r²SCAN predicts that an O atom (bonded to 1 In and 2 Ga; 2.85 Å from the defect) at interstitial H (charge +1; as a hydroxyl; nearest metals Ga at 2.4 Å, Ga at 2.5 Å, Ga at 2.9 Å, Ga at 2.9 Å and In at 3.4 Å) in amorphous In-Ga-Zn oxide (In:Ga:Zn = 2:3:1) (remark: not checked against measurements; a learned potential made the glass; without the cell's charged background, about 0.2 eV higher per unit of positive charge; with the core hole its sign may differ) has an initial-state O 1s binding-energy shift (relative to its element's mean in the defect-free film) of 0.20 eV and an initial-state O 1s binding-energy shift (relative to the same atom without the defect) of -0.18 eV. r²SCAN gives an O atom (bonded to 3 In and 1 Zn; 2.88 Å from the defect) at interstitial H (charge +1; as a hydroxyl; nearest metals In at 2.6 Å, Zn at 2.6 Å, In at 2.6 Å, In at 2.7 Å and In at 3.2 Å) in a-In-Zn-O (cation ratio In:Zn = 1:1) (remark: not checked against measurements; a learned potential made the glass; without the cell's charged background, about 0.2 eV higher per unit of positive charge; with the core hole its sign may differ) an initial-state O 1s binding-energy shift (relative to its element's mean in the defect-free film) of 0.14 eV and an initial-state O 1s binding-energy shift (relative to the same atom without the defect) of -0.15 eV. r²SCAN gives an O atom (bonded to 2 Ga and 1 Zn; 2.80 Å from the defect) at an O vacancy holding one H (charge -1; as H on metal; the missing O was bonded to 2 In, 1 Ga and 1 Zn; nearest metals Zn at 1.9 Å, In at 2.3 Å, In at 2.3 Å, Ga at 2.5 Å and In at 3.4 Å) in amorphous 1:2:1 indium-gallium-zinc oxide (remark: not checked against measurements; a learned potential made the glass; it may ionize in a larger cell; metals trap two of the electrons, and in HSE06 such forms are almost never as stable as charge +1; without the cell's charged background, about 0.2 eV higher per unit of positive charge; with the core hole its sign may differ) an initial-state O 1s binding-energy shift (relative to its element's mean in the defect-free film) of -0.20 eV and an initial-state O 1s binding-energy shift (relative to the same atom without the defect) of -0.13 eV. r²SCAN gives an O atom (bonded to 4 In; 2.72 Å from the defect) at interstitial H (charge -1; as H on metal; nearest metals In at 1.9 Å, In at 2.0 Å, In at 2.2 Å, In at 3.0 Å and Zn at 3.3 Å) in a-In-Zn-O (cation ratio In:Zn = 2:1) (remark: not checked against measurements; a learned potential made the glass; usually not the lowest form at this charge; includes a lasting rearrangement of the glass; without the cell's charged background, about 0.2 eV higher per unit of positive charge; with the core hole its sign may differ) an initial-state O 1s binding-energy shift (relative to its element's mean in the defect-free film) of -0.37 eV and an initial-state O 1s binding-energy shift (relative to the same atom without the defect) of 0.12 eV. r²SCAN predicts that an O atom (bonded to 1 In, 1 Ga and 2 Zn; 2.80 Å from the defect) at an O vacancy holding one H (charge +1; as H on metal; the missing O was bonded to 2 In and 2 Zn; nearest metals Zn at 2.0 Å, In at 2.3 Å, In at 2.3 Å, Zn at 3.0 Å and Zn at 3.1 Å) in amorphous In-Ga-Zn oxide (In:Ga:Zn = 2:1:3) (remark: not checked against measurements; a learned potential made the glass; without the cell's charged background, about 0.2 eV higher per unit of positive charge; with the core hole its sign may differ) has an initial-state O 1s binding-energy shift (relative to its element's mean in the defect-free film) of 0.84 eV and an initial-state O 1s binding-energy shift (relative to the same atom without the defect) of 0.06 eV. r²SCAN predicts that an O atom (bonded to 1 In, 2 Ga and 1 Zn; 2.73 Å from the defect) at an O vacancy holding one H (charge +1; as H on metal; the missing O was bonded to 2 In, 1 Ga and 1 Zn; nearest metals Ga at 1.7 Å, In at 2.2 Å, In at 2.3 Å, Zn at 2.7 Å and Ga at 3.2 Å) in amorphous 3:1:1 indium-gallium-zinc oxide (remark: not checked against measurements; a learned potential made the glass; includes a lasting rearrangement of the glass; without the cell's charged background, about 0.2 eV higher per unit of positive charge; with the core hole its sign may differ) has an initial-state O 1s binding-energy shift (relative to its element's mean in the defect-free film) of 0.15 eV and an initial-state O 1s binding-energy shift (relative to the same atom without the defect) of -0.06 eV. r²SCAN predicts that an O atom (bonded to 1 Ga and 2 Zn; 1.69 Å from the defect) at interstitial H (charge -1; as a hydroxyl; nearest metals Zn at 2.6 Å, Ga at 2.6 Å, Zn at 2.7 Å, Zn at 2.8 Å and Ga at 2.9 Å) in a-Ga-Zn-O (cation ratio Ga:Zn = 1:1) (remark: not checked against measurements; a learned potential made the glass; metals trap two of the electrons; without the cell's charged background, about 0.2 eV higher per unit of positive charge; with the core hole its sign may differ) has an initial-state O 1s binding-energy shift (relative to its element's mean in the defect-free film) of -0.24 eV and an initial-state O 1s binding-energy shift (relative to the same atom without the defect) of 0.15 eV. r²SCAN gives an O atom (bonded to 2 Ga and 1 Zn; 2.49 Å from the defect) at an O vacancy holding one H (charge -1; as H on metal; the missing O was bonded to 3 Ga; nearest metals Ga at 1.5 Å, Ga at 1.5 Å, Ga at 1.8 Å, Ga at 3.3 Å and Ga at 3.5 Å) in amorphous Ga-Zn oxide (Ga:Zn = 5:1) (remark: not checked against measurements; a learned potential made the glass; metals trap two of the electrons; without the cell's charged background, about 0.2 eV higher per unit of positive charge; with the core hole its sign may differ) an initial-state O 1s binding-energy shift (relative to its element's mean in the defect-free film) of 0.40 eV and an initial-state O 1s binding-energy shift (relative to the same atom without the defect) of -0.18 eV.